When orthorhombic Ga1 Mg6 Zn1 (space group Amm2, orthorhombic) is calculated with DFT-r2SCAN, the length of lattice vector a is 4.885 Å, the lattice parameter b is 6.324 Å and the unit cell dimension c is 10.44 Å.

When a tetragonal Co1 Rh1 Si2 Sr1(100) slab (space group I4̄m2, tetragonal) (8.0-Å-thick slab) is calculated with v2-sregTM, the vacuum work function is 3.89 eV.

When orthorhombic Fe5 Mn1 Sn2 (space group Amm2, orthorhombic) is calculated with PET-OMat-S (machine-learned potential), the bulk elastic modulus is 107 GPa.

When La_{Ca} in tetragonal Ca1 P2 Pd4 (space group P4₂/mnm, tetragonal) (dopant: La, 25%) is calculated with DFT-PBEsol, the electronic density of states near the Fermi level (within about 0.4 eV) is 0.531 states/eV per atom.

We ran optB88-vdW on Bi_{Ge} (site 5 of 7) in monoclinic Ge7 Se8 Sn1 (space group Pm, monoclinic) (1-in-14 replacement) and found that its computed largest energy gap near the Fermi level is 0.605 eV and its computed energy gap between occupied and unoccupied states is 0.000 eV.

When the (110) surface of GaGe2Bi (space group I-42d) (8.5 Å film) is calculated with WC, the electronic density of states near the Fermi level (within about 0.2 eV) is 0.226 states/eV per atom.

When P_{S} (next to 2 Nb and 1 W) in a sheet of Nb1 S2 Te2 W1 (1-in-12 replacement) is calculated with r2SCAN+SOC (remark: doubtful: the cells may differ in a second way, such as a distortion that only some of them made, so their differences needn't come from the stated change), the electronic density of states near the Fermi level (within about 0.4 eV) is 0.449 states/eV per atom.

When neutral V_{Au} in hexagonal Au3 Ba1 Ga2 (space group P6/mmm, hexagonal) (cell size N_atoms = 36) is calculated with DFT-HSE06, the electronic density of states near the Fermi level (within about 0.4 eV) is 0.403 states/eV per atom.

We ran vdW-DF2 on Sr2Ag3ZnAl4 (space group C222) and found that its electronic density of states near the Fermi level (within about 0.4 eV) is 0.480 states/eV per atom.

When a neutral Ta-on-Ge antisite (site 1 of 2) in ScGe2TaO8 (space group I-4) (24-atom cell) is calculated with DFT (LDA), the total spin moment per cell is 0.982 Bohr magnetons and the largest on-site spin moment is 0.490 Bohr magnetons.

We ran N12 on hexagonal Ca1 O3 Ru1 (space group P6₃22, hexagonal) and found that its elastic stiffness coefficient c33 is 381.8 GPa, its elastic stiffness coefficient c44 is 54.69 GPa, its νH is 0.294, its aggregate compressional wave velocity VP is 6.317 km/s, its speed of sound (shear waves, polycrystal) is 3.413 km/s and its elastic-constant Debye temperature TD is 481.1 K. When Ca1 O3 Ru1 (Pnma) is measured, the Debye temperature is 370 K (calorimetric, from low-temperature T^3 term, 3 to 10 K).

When an orthorhombic P2 Pd7 Sn1(110) slab (space group Fmmm, orthorhombic) (7.9-Å-thick slab) is calculated with DFT-HSE06, the computed band gap is 0.00 eV.

We ran DFT-PBEsol on neutral V_{H} in monoclinic Br1 H1 Na2 O1 (space group P2₁/m, monoclinic) (cell size N_atoms = 30) and found that its total spin moment per cell is 1 Bohr magnetons and its largest on-site spin moment is 0.847 Bohr magnetons.

When Bi_{Se} (site 3 of 7) in rhombohedral Cd5 Se7 Zn2 (space group R3m, rhombohedral) (1-in-21 replacement) is calculated with DFT (LDA) (remark: doubtful: it includes the strain energy of another functional's geometry), the substitution energy is 2.39 eV.

When Li_{Cu} in orthorhombic Al3 Cu1 Rh4 (space group Pmmm, orthorhombic) (1-in-4 replacement) is calculated with DFT-PBEsol, the substitution energy is -0.50 eV.

When a tetragonal Al1 Ga2(001) slab (space group P4/mmm, tetragonal) (18.4-Å-thick slab) is calculated with DFT-HSE06, the computed band gap is 0.00 eV.